Simulation summary

| crystal | symmetry | functional | result | experiment |
|---|---|---|---|---|
| C12H7BrN2O2S | P-1 | r2SCAN+rVV10 shifted to the HSE06 gap | refractive index at long wavelengths 1.86; electronic permittivity 3.47; refractive index at 589 nm 1.92; birefringence at long wavelengths 0.275; birefringence at 589 nm 0.302; Abbe number 19 | - |
| Na$_4$BaO$_3$ | Cc | r2SCAN shifted to the HSE06 gap | refractive index at long wavelengths 1.74; electronic permittivity 3.02; refractive index at 589 nm 1.80; birefringence at long wavelengths 0.042; birefringence at 589 nm 0.050; Abbe number 16 | - |
| AgAlS$_2$ | R$\bar{3}$m | r2SCAN shifted to the HSE06 gap | refractive index at long wavelengths 2.49; electronic permittivity 6.20; refractive index at 589 nm 2.64; birefringence at long wavelengths 0.213; birefringence at 589 nm 0.226; Abbe number 13 | AgAlS2 (chalcopyrite, I-42d): refractive index 2.3 |
| Gd3MoO7 | Pnma | r2SCAN+U shifted to the HSE06 gap | refractive index at long wavelengths 2.22; electronic permittivity 4.94; refractive index at 589 nm 2.28; birefringence at long wavelengths 0.113; birefringence at 589 nm 0.108; onset of direct absorption at 1 per μm 1.92 eV | - |
| Co2Fe3Nb(PO4)6 | R3 | r2SCAN+U shifted to the HSE06 gap | refractive index at long wavelengths 1.81; electronic permittivity 3.27; refractive index at 589 nm 1.86; birefringence at long wavelengths 0.017; birefringence at 589 nm 0.014; Abbe number 22 | - |
| C$_5$H$_3$Ag$_2$N$_2$O$_5$V | P$\bar{1}$ | r2SCAN+rVV10 shifted to the HSE06 gap | refractive index at long wavelengths 2.03; electronic permittivity 4.13; refractive index at 589 nm 2.12; birefringence at long wavelengths 0.321; birefringence at 589 nm 0.376; Abbe number 14 | - |
| KAgLa2Br8 | P2/m | r2SCAN+rVV10 shifted to the HSE06 gap | refractive index at long wavelengths 1.85; electronic permittivity 3.42; refractive index at 589 nm 1.90; birefringence at long wavelengths 0.093; birefringence at 589 nm 0.107; Abbe number 25 | - |
| Bi$_2$Ge$_3$S$_6$ | C2/m | r2SCAN shifted to the HSE06 gap | refractive index at long wavelengths 3.63; electronic permittivity 13.2; refractive index at 589 nm 4.59; birefringence at long wavelengths 0.146; birefringence at 589 nm 1.046; onset of direct absorption at 1 per μm 1.06 eV | - |
| NaNpMo2O8 | I-4 | r2SCAN shifted to the HSE06 gap | refractive index at long wavelengths 2.35; electronic permittivity 5.50; refractive index at 589 nm 2.56; birefringence at long wavelengths 0.134; birefringence at 589 nm 1.015; onset of direct absorption at 1 per μm 1.73 eV | - |
| C12H34Cl6O14Tb2 | P-1 | r2SCAN+rVV10 shifted to the HSE06 gap | refractive index at long wavelengths 1.64; electronic permittivity 2.68; refractive index at 589 nm 1.65; birefringence at long wavelengths 0.046; birefringence at 589 nm 0.047; Abbe number 61 | - |
| LaCrF$_7$ | P2$_1$/c | r2SCAN+U shifted to the HSE06 gap | refractive index at long wavelengths 1.58; electronic permittivity 2.49; refractive index at 589 nm 1.60; birefringence at long wavelengths 0.060; birefringence at 589 nm 0.070; Abbe number 31 | - |
| YUO$_4$ | R$\bar{3}$m | r2SCAN+U shifted to the HSE06 gap | refractive index at long wavelengths 2.18; electronic permittivity 4.74; refractive index at 589 nm 2.24; birefringence at long wavelengths 0.113; birefringence at 589 nm 0.109; Abbe number 20 | - |
| KNa$_2$Pu$_2$O$_7$ | Cmcm | r2SCAN shifted to the HSE06 gap | refractive index at long wavelengths 2.20; electronic permittivity 4.84; refractive index at 589 nm 2.51; birefringence at long wavelengths 0.224; birefringence at 589 nm 0.536; onset of direct absorption at 1 per μm 2.32 eV | - |
| 21R hexagonal perovskite Ba$_7$Ca$_2$Mn$_5$O$_{20}$ | - | r2SCAN+U shifted to the HSE06 gap | refractive index at long wavelengths 2.08; electronic permittivity 4.31; refractive index at 589 nm 2.16; birefringence at long wavelengths 0.115; birefringence at 589 nm 0.148; onset of direct absorption at 1 per μm 3.02 eV | - |
| Pb$_2$GdTaO$_6$ | C2/m | r2SCAN shifted to the HSE06 gap | refractive index at long wavelengths 2.35; electronic permittivity 5.53; refractive index at 589 nm 2.45; birefringence at long wavelengths 0.047; birefringence at 589 nm 0.062; Abbe number 19 | - |
| VTc$_2$O$_8$ | C2/m | r2SCAN+rVV10 shifted to the HSE06 gap | refractive index at long wavelengths 3.56; electronic permittivity 12.7; refractive index at 589 nm 1.68; birefringence at long wavelengths 1.082; birefringence at 589 nm 2.417; onset of direct absorption at 1 per μm 1.01 eV | - |